Relaxed structures from a DFT study of Na on Ga's site in GaN (P63mc)

They can include metastable forms, forms that only their symmetry keeps from distorting, and reference structures, such as a clean host or a free molecule. Many lattices were held, and may come from another functional. Learned potentials proposed many of the starting structures, and made any amorphous part.

A supercell with the defect (35 Ga, 36 N and 1 Na atoms, charge -1, net moment 1 μB), relaxed in r2SCAN:
72
Lattice="-7.9599 2.7574 5.1846 7.9599 -2.7574 5.1846 4.7759 8.2721 5.1846" pbc="T T T"
N 0.001 1.847 1.955
Ga -1.587 0.927 2.597
Ga 1.59 0.899 2.597
N 6.371 -1.831 4.544
N -1.552 0.923 4.542
N 4.779 0.922 4.536
N 0 3.687 4.543
N 3.17 3.657 4.544
N 1.6 0.942 4.571
N -3.178 3.671 4.551
Ga 4.783 -0.913 5.183
Ga -3.176 1.818 5.18
Ga 0.012 1.848 5.186
Ga 3.191 1.827 5.188
Ga 6.356 1.852 5.19
Ga -1.597 4.596 5.185
Ga 1.591 4.592 5.188
Ga 4.762 4.568 5.201
Ga 3.143 7.376 5.204
N 4.792 -0.908 7.122
N -3.184 1.835 7.14
N -0.015 1.849 7.124
N 3.204 1.84 7.125
N 6.366 1.843 7.142
N -4.776 4.594 7.14
N -1.594 4.596 7.137
N 1.594 4.586 7.139
N 4.769 4.598 7.145
N 7.961 4.59 7.14
N -0.005 7.328 7.124
N 3.174 7.354 7.148
N 6.359 7.349 7.331
Ga -1.593 0.925 7.774
Ga 1.591 0.946 7.78
Ga 4.777 0.916 7.785
Ga 7.96 0.921 7.775
Ga -3.189 3.672 7.767
Ga -0.004 3.675 7.786
Ga 3.185 3.668 7.788
Ga 6.368 3.684 7.773
Ga 9.55 3.677 7.774
Ga -4.774 6.425 7.776
Ga -1.592 6.432 7.782
Ga 1.587 6.427 7.788
Ga 4.788 6.447 7.802
Ga 7.941 6.443 7.782
Ga 0.027 9.175 7.776
N 1.582 1.146 9.648
N -3.438 9.058 9.625
N 0.203 9.063 9.645
N -0.026 3.716 9.734
N 3.208 3.685 9.734
N 6.365 3.675 9.723
N 9.529 3.67 9.728
N -1.599 6.443 9.735
N 1.609 6.389 9.733
N 4.763 6.429 9.769
N 7.98 6.425 9.758
Ga 6.372 7.358 10.349
Na -1.605 10.096 10.315
Ga 3.174 1.832 10.365
Ga 0.008 1.861 10.364
Ga 1.601 4.57 10.368
Ga 4.779 4.596 10.37
Ga 7.946 4.594 10.372
Ga 0.024 7.344 10.365
Ga 3.172 7.357 10.359
N 1.597 4.592 12.325
N 4.777 4.579 12.314
N 3.166 7.364 12.308
N 6.371 7.353 12.333
Ga 4.763 6.431 12.911

A supercell with the defect (35 Ga, 36 N and 1 Na atoms, charge -1, net moment 1 μB), relaxed in HSE06:
72
Lattice="-7.9599 2.7574 5.1846 7.9599 -2.7574 5.1846 4.7759 8.2721 5.1846" pbc="T T T"
N 0.002 1.848 1.955
Ga -1.585 0.933 2.6
Ga 1.59 0.9 2.597
N 6.373 -1.828 4.544
N -1.546 0.924 4.544
N 4.781 0.926 4.535
N -3.178 3.672 4.549
N 0 3.687 4.543
N 3.17 3.663 4.542
N 1.603 0.943 4.572
Ga 4.783 -0.907 5.183
Ga -3.181 1.813 5.171
Ga 0.013 1.846 5.187
Ga 3.19 1.827 5.187
Ga 6.362 1.85 5.188
Ga 4.765 4.532 5.214
Ga -1.599 4.593 5.183
Ga 1.587 4.591 5.189
Ga 3.112 7.396 5.216
N 4.795 -0.906 7.12
N -3.184 1.835 7.139
N 3.205 1.843 7.123
N 6.368 1.845 7.141
N -0.014 1.85 7.125
N -4.776 4.594 7.138
N -1.594 4.597 7.137
N 1.595 4.588 7.139
N 4.772 4.598 7.148
N 7.963 4.59 7.141
N -0.003 7.328 7.124
N 3.175 7.356 7.151
N 6.354 7.345 7.346
Ga -1.593 0.929 7.771
Ga 1.594 0.95 7.788
Ga 4.778 0.918 7.783
Ga 7.961 0.92 7.774
Ga -3.189 3.672 7.763
Ga -0.004 3.675 7.785
Ga 3.184 3.667 7.791
Ga 6.374 3.683 7.775
Ga 9.548 3.676 7.769
Ga -4.776 6.422 7.771
Ga -1.589 6.433 7.78
Ga 1.586 6.427 7.791
Ga 4.786 6.446 7.812
Ga 7.942 6.444 7.782
Ga 0.033 9.176 7.785
N -3.475 9.037 9.614
N 0.195 9.068 9.648
N 1.581 1.136 9.651
N -0.024 3.718 9.733
N 3.212 3.688 9.734
N 6.367 3.675 9.725
N 9.533 3.669 9.727
N -1.596 6.445 9.736
N 1.612 6.388 9.734
N 4.765 6.429 9.778
N 7.984 6.425 9.76
Ga 6.377 7.36 10.346
Na -1.618 10.086 10.325
Ga 3.167 1.831 10.357
Ga 0.018 1.863 10.361
Ga 1.604 4.571 10.365
Ga 4.779 4.592 10.367
Ga 7.946 4.594 10.372
Ga 0.031 7.353 10.361
Ga 3.171 7.36 10.355
N 1.598 4.591 12.325
N 4.777 4.579 12.316
N 3.166 7.364 12.309
N 6.376 7.355 12.335
Ga 4.769 6.435 12.868

A supercell with the defect (35 Ga, 36 N and 1 Na atoms, charge -1, net moment 1 μB), relaxed in PBEsol:
72
Lattice="-7.9599 2.7574 5.1846 7.9599 -2.7574 5.1846 4.7759 8.2721 5.1846" pbc="T T T"
N 0.002 1.846 1.955
Ga -1.587 0.922 2.592
Ga 1.593 0.909 2.605
N 6.371 -1.834 4.545
N -1.549 0.922 4.538
N 4.778 0.918 4.539
N 3.167 3.645 4.545
N -0.002 3.686 4.543
N 1.598 0.938 4.575
N -3.179 3.672 4.553
Ga 4.784 -0.918 5.184
Ga -3.162 1.822 5.184
Ga 0.012 1.849 5.187
Ga 3.189 1.826 5.19
Ga 6.352 1.855 5.189
Ga -1.595 4.598 5.184
Ga 1.594 4.594 5.182
Ga 4.753 4.594 5.183
Ga 3.161 7.354 5.185
N 4.79 -0.91 7.125
N -3.182 1.836 7.141
N -0.013 1.848 7.126
N 3.201 1.837 7.13
N 6.365 1.842 7.141
N -4.774 4.596 7.141
N -1.594 4.595 7.137
N 1.593 4.587 7.136
N 4.768 4.596 7.138
N 7.959 4.591 7.139
N -0.007 7.33 7.126
N 3.173 7.353 7.141
N 6.37 7.353 7.352
Ga -1.591 0.921 7.776
Ga 1.589 0.938 7.776
Ga 4.778 0.916 7.786
Ga 7.96 0.922 7.776
Ga -3.187 3.673 7.771
Ga -0.002 3.676 7.785
Ga 3.186 3.669 7.783
Ga 6.363 3.684 7.771
Ga 9.55 3.677 7.778
Ga -4.772 6.429 7.782
Ga -1.596 6.433 7.782
Ga 1.589 6.428 7.781
Ga 4.782 6.442 7.787
Ga 7.95 6.439 7.792
Ga 0.018 9.177 7.769
N 1.587 1.166 9.647
N -3.418 9.069 9.63
N 0.224 9.057 9.643
N -0.027 3.717 9.734
N 3.205 3.689 9.73
N 6.359 3.675 9.72
N 9.517 3.672 9.728
N -1.603 6.443 9.735
N 1.609 6.391 9.729
N 4.762 6.428 9.755
N 7.979 6.423 9.764
Na -1.595 10.1 10.324
Ga 3.182 1.842 10.37
Ga 0.001 1.864 10.365
Ga 1.599 4.572 10.368
Ga 4.778 4.598 10.369
Ga 7.943 4.589 10.372
Ga 0.02 7.335 10.367
Ga 3.173 7.356 10.358
Ga 6.367 7.354 10.354
N 1.596 4.591 12.324
N 4.777 4.576 12.307
N 6.364 7.349 12.333
N 3.162 7.366 12.3
Ga 4.747 6.422 12.944

A supercell with the defect (35 Ga, 36 N and 1 Na atoms, charge -1, net moment 1 μB), relaxed in RPBE:
72
Lattice="-7.9599 2.7574 5.1846 7.9599 -2.7574 5.1846 4.7759 8.2721 5.1846" pbc="T T T"
N 0.001 1.845 1.955
Ga -1.588 0.922 2.592
Ga 1.592 0.906 2.6
N 6.372 -1.834 4.545
N -1.551 0.924 4.539
N 4.778 0.918 4.539
N 3.169 3.647 4.546
N -0.002 3.687 4.544
N 1.597 0.937 4.572
N -3.179 3.671 4.554
Ga 4.784 -0.918 5.183
Ga -3.166 1.823 5.186
Ga 0.012 1.849 5.186
Ga 3.189 1.825 5.19
Ga 6.352 1.854 5.19
Ga -1.595 4.598 5.185
Ga 1.595 4.595 5.183
Ga 4.756 4.595 5.185
Ga 3.164 7.356 5.187
N 4.788 -0.91 7.125
N -3.183 1.836 7.142
N -0.012 1.848 7.127
N 3.2 1.836 7.13
N 6.365 1.842 7.143
N -4.775 4.596 7.142
N -1.593 4.595 7.138
N 1.593 4.587 7.137
N 4.768 4.597 7.139
N 7.96 4.591 7.14
N -0.007 7.331 7.126
N 3.174 7.354 7.142
N 6.369 7.353 7.328
Ga -1.591 0.921 7.776
Ga 1.589 0.935 7.777
Ga 4.777 0.916 7.787
Ga 7.96 0.921 7.776
Ga -3.187 3.673 7.771
Ga -0.002 3.675 7.786
Ga 3.185 3.669 7.783
Ga 6.364 3.685 7.771
Ga 9.551 3.678 7.779
Ga -4.772 6.43 7.782
Ga -1.596 6.434 7.783
Ga 1.589 6.429 7.782
Ga 4.784 6.444 7.784
Ga 7.947 6.44 7.788
Ga 0.016 9.178 7.77
N -3.407 9.075 9.634
N 0.211 9.063 9.648
N 1.587 1.149 9.653
N -0.027 3.715 9.736
N 3.204 3.687 9.731
N 6.36 3.675 9.72
N 9.52 3.673 9.73
N -1.602 6.444 9.736
N 1.607 6.392 9.73
N 4.762 6.429 9.754
N 7.978 6.424 9.761
Na -1.596 10.097 10.319
Ga 3.181 1.838 10.372
Ga 0.002 1.86 10.367
Ga 1.599 4.57 10.369
Ga 4.778 4.598 10.369
Ga 7.944 4.59 10.371
Ga 0.018 7.336 10.368
Ga 3.173 7.357 10.357
Ga 6.367 7.354 10.353
N 1.596 4.592 12.325
N 4.777 4.577 12.308
N 6.364 7.349 12.332
N 3.163 7.366 12.3
Ga 4.75 6.424 12.942
